When CuIrCa$_{4}$ (001) (C2/c) (8.0-Å-thick slab) is calculated with r²SCAN, the average nearest-neighbor distance is 2.788 angstrom, the geometric slab thickness excluding atomic radii is 6.242 angstrom and the shortest interatomic contact is 2.706 angstrom.

We ran PBEsol on the (10-10) surface of La3Rh2NiSn3 (P-62m) (19.4 Å film) and found that its vacuum work function is 2.73 eV.

We ran MACE-MPA-0 (machine-learned potential) on Fe2Ni5 (C2/c) and found that its enthalpy of formation is -0.05 eV per atom.

When GaSrSi (11-20) (P-6m2) (22.9-Å-thick slab) is calculated with HSE12s, the calculated bandgap is 0.00 eV.

We ran HSE06 on a neutral Ga-on-Zn antisite (Ga$_{\mathrm{Zn}}$) in GaZnCa$_{6}$ (I4/mmm) (supercell size: 32 atoms) and found that its DOS within ~0.4 eV of E$_{F}$ is 0.596 states/eV per atom.

We ran PBEsol on Ba2Mg2PbGe (Imma) and found that its isotropic aggregate V$_{P}$ is 3.347 km s⁻¹, its isotropic aggregate V$_{S}$ is 1.984 km s⁻¹ and its Θ$_{D}$ (elastic) is 209.3 K.

We ran SevenNet-0 (machine-learned potential) on Re replacing Al (Re$_{\mathrm{Al}}$) in 2H-silver aluminate (1/8 substitution) and found that its substitution energy is 5.38 eV.

When Bi$_{2}$Sr$_{5}$O$_{2}$ (P4/mmm) is calculated with MS0, the hole conductivity effective mass (directional harmonic mean) is 0.203 m0.

We ran HSE06 on Al$_{2}$NbTa$_{2}$ (101) (P4/mbm) (12.4-Å-thick slab) and found that its DOS within ~0.2 eV of E$_{F}$ is 0.351 states/eV per atom.

We ran HSE06+D3 on TaAt$_{4}$ (C2/m) and found that its lattice constant a is 13.88 angstrom, its lattice parameter b is 7.849 angstrom, its cell parameter along the c axis is 9.714 angstrom and its angle β between the conventional lattice vectors a and c is 130.7 degrees.

When NbScP (010) (Pnma) (10.6-Å-thick slab) is calculated with PET-OMat-S (machine-learned potential), the γ$_{surf}$ is 1.89 J m⁻².

We ran r²SCAN+rVV10 on In$_{8}$RhSc$_{2}$ (P4/mmm) and found that its DOS within ~0.4 eV of E$_{F}$ is 0.358 states/eV per atom.

We ran SevenNet-0+D3(BJ) (machine-learned potential) on AlInAsSb (R3m) and found that its enthalpy of formation is -0.14 eV per atom.

When Sn$_{6}$Fe$_{4}$Mg (100) (I-42m) (9.8-Å-thick slab) is calculated with r²SCAN, the vacuum work function is 4.30 eV.

We ran LDA on the (11-20) surface plane of potassium hexafluoroplatinate(V) (R-3) (7.4-Å-thick slab) and found that its DOS within ~0.2 eV of E$_{F}$ is 1.438 states/eV per atom.

When rutile HfO2 (P42/mnm) is calculated with SevenNet-l3i5 (machine-learned potential), the C$_{44}$ is 95.48 GPa and the polycrystalline Poisson's ratio ν (Hill average) is 0.303. In experiments on HfO2 (phase not stated), the Poisson's ratio is 0.25 (bulk value).

When GaNiRuV (I-4m2) is calculated with mBEEF (remark: doubtful: it includes the strain energy of another functional's geometry), the enthalpy of formation is -0.45 eV per atom.

When Fe7Ir (I4/mmm) is calculated with PBEsol, the bulk modulus K is 212 GPa.

When WRbCl$_{6}$ (R-3m) is calculated with r²SCAN+SOC, the DOS within ~0.2 eV of E$_{F}$ is 1.053 states/eV per atom.

When Al$_{3}$MnZr$_{3}$Si$_{2}$ (P-62m) is calculated with LDA, the DOS within ~0.4 eV of E$_{F}$ is 0.592 states/eV per atom.

We ran WC on magnesium boron nitride (0001) (P6$_{3}$/m) (4.5-Å-thick slab) and found that its calculated bandgap is 1.92 eV.

We ran PBEsol on SrBa$_{3}$ (001) (Cmcm) (3.4-Å-thick slab) and found that its γ$_{surf}$ is 0.43 J m⁻².

When Sc2SbS (Pmmn) is calculated with HSE06, the DOS within ~0.4 eV of E$_{F}$ is 0.367 states/eV per atom.

When a (010)-oriented slab of AlNiPt$_{2}$Co$_{2}$ (around 7 Å in thickness, indices relative to the ordered structure's axes, outermost Al exchanged for Cu) is calculated with r²SCAN, the vacuum work function is 4.80 eV.

We ran TM on a neutral Sc-on-Y antisite (Sc$_{\mathrm{Y}}$) in ScYSe$_{2}$ (P-3m1) (supercell size: 36 atoms) and found that its DOS within ~0.4 eV of E$_{F}$ is 0.650 states/eV per atom.

We ran WC on the (101) surface of LuAu4 (I4/m) (10.5 Å film) and found that its DOS within ~0.2 eV of E$_{F}$ is 0.378 states/eV per atom.

When Ag2SnTiS4 (Pmn21) is calculated with WC, the calculated widest DOS gap near the Fermi level E$_{F}$ is 1.115 eV and the calculated HOMO-LUMO energy gap ΔE$_{HL}$ is 1.115 eV.

We ran PBEsol on B replacing C (B$_{\mathrm{C}}$) in FeHgC$_{4}$N$_{4}$S$_{4}$ (I-4) (x_B = 12.5%) and found that its DOS within ~0.4 eV of E$_{F}$ is 0.186 states/eV per atom, its spin polarization near the Fermi level is -99.01 %, its total magnetic moment per cell is 9 μB and its highest spin magnetic moment among all atomic sites is 3.311 μB.

We ran LAK on the (010) surface of Cs2PdSb2 (Cmcm) (22.6 Å film) (remark: doubtful: it includes the strain energy of another functional's geometry) and found that its γ$_{surf}$ is 0.19 J m⁻².

When PdMoSe$_{4}$ (P2$_{1}$/c) is calculated with HSE06, the calculated bandgap is 0.00 eV.

We ran PBEsol on Al substituting for Co in HfFeCo4 (F-43m) (1 in 16) and found that its substitution energy is -0.49 eV.

We ran r²SCAN+SOC on Ag substituting for Zn in Sc4ZrZn (P4/mmm) (1 in 4) and found that its substitution energy is 0.46 eV.